First-principles data

Within r2SCAN, ZnSc2SeS3 (Cm) is found to have a calculated smallest valence-to-conduction band gap at the same k-point of 2.558 eV.
Within HISS, trigonal Al2Ga3BP6 (#156) is found to have a calculated smallest valence-to-conduction band gap at the same k-point of 1.991 eV and a harmonic mean of the directional hole effective masses of 0.318 m0.